{"formula": "a-InGaZnO (In:Ga:Zn = 1:1:2)", "case": "O atom (bonded to 1 In and 2 Ga at 1.87 to 2.26 Å), defect-free, quenched sample 1", "xc": "LAK on r²SCAN geometries", "remark": "such values missed their lab check; a learned potential made the glass", "¹⁷O quadrupole coupling constant (C_Q) [MHz]": -3.83}
{"formula": "amorphous In-Ga-Zn oxide (In:Ga:Zn = 2:1:1)", "case": "O atom (neighbours Ga at 1.87 Å (which has 3 O), Zn at 2.02 Å (4 O), In at 2.22 Å (5 O), In at 2.31 Å (6 O); 2.91 Å from the defect) at interstitial H (charge -1; as H on metal; nearest metals Ga at 1.5 Å, In at 2.3 Å, In at 2.9 Å, In at 3.1 Å and In at 3.3 Å)", "xc": "r2SCAN", "remark": "such values missed their lab check; a learned potential made the glass; usually not the lowest form at this charge; includes a lasting rearrangement of the glass", "¹⁷O quadrupole coupling constant (C_Q) [MHz]": -3.15, "EFG tensor asymmetry": 0.35}
{"formula": "amorphous In-Ga-Zn oxide (In:Ga:Zn = 3:2:1)", "case": "O atom (bonded to 2 In and 1 Ga; 2.52 Å from the defect) at an O vacancy holding one H (charge -1; as H on metal; the missing O was bonded to 3 In and 1 Ga; nearest metals Ga at 1.6 Å, In at 1.7 Å, In at 2.3 Å, In at 2.5 Å and Ga at 3.7 Å)", "xc": "r2SCAN", "remark": "such values missed their lab check; a learned potential made the glass; it may ionize in a larger cell; metals trap two of the electrons, and in HSE06 such forms are almost never as stable as charge +1", "¹⁷O quadrupole coupling constant (C_Q) [MHz]": 5.36, "EFG tensor asymmetry": 0.20}
{"formula": "a-InGaZnO (In:Ga:Zn = 3:1:2)", "case": "O atom (bonded to 1 In, 2 Ga and 1 Zn; 3.18 Å from the defect) at an O vacancy holding one H (charge +1; as H on metal; the missing O was bonded to 2 In, 1 Ga and 1 Zn; nearest metals Zn at 1.8 Å, In at 2.0 Å, In at 2.1 Å, Ga at 2.8 Å and Ga at 3.5 Å)", "xc": "r2SCAN", "remark": "such values missed their lab check; a learned potential made the glass; the sign means little, as η is near 1", "¹⁷O quadrupole coupling constant (C_Q) [MHz]": 3.79, "EFG tensor asymmetry": 0.96}
{"formula": "amorphous InGaZnO4 of low density (4.75 g/cm³)", "case": "O atom (bonded to 3 In and 1 Zn; 3.34 Å from the defect) at an O vacancy (charge +2; the missing O was bonded to 1 In, 1 Ga and 1 Zn; nearest metals Zn at 2.3 Å, In at 3.3 Å, Ga at 3.3 Å and In at 3.6 Å)", "xc": "LAK on r²SCAN geometries", "remark": "such values missed their lab check; a learned potential made the glass", "¹⁷O quadrupole coupling constant (C_Q) [MHz]": 2.46}
{"formula": "a-InGaZnO (In:Ga:Zn = 5:1:6)", "case": "O atom (bonded to 2 In and 2 Zn; 2.14 Å from the defect) at interstitial H (charge +1; as a hydroxyl; nearest metals Zn at 2.3 Å, In at 2.4 Å, In at 2.5 Å, Zn at 2.6 Å and In at 3.0 Å)", "xc": "r2SCAN", "remark": "such values missed their lab check; a learned potential made the glass", "¹⁷O quadrupole coupling constant (C_Q) [MHz]": 2.48, "EFG tensor asymmetry": 0.82}
{"formula": "amorphous In-Ga-Zn oxide (In:Ga:Zn = 3:1:1)", "case": "O atom (bonded to 3 In at 2.08 to 2.16 Å), defect-free, quenched sample 3", "xc": "r2SCAN", "remark": "such values missed their lab check; a learned potential made the glass", "¹⁷O quadrupole coupling constant (C_Q) [MHz]": 5.25, "EFG tensor asymmetry": 0.28}
{"formula": "a-InGaZnO (In:Ga:Zn = 2:1:3)", "case": "O atom (bonded to 2 In and 2 Zn at 2.06 to 2.37 Å), defect-free, quenched sample 2", "xc": "r²SCAN with semicore states", "remark": "such values missed their lab check; a learned potential made the glass", "¹⁷O quadrupole coupling constant (C_Q) [MHz]": 2.67}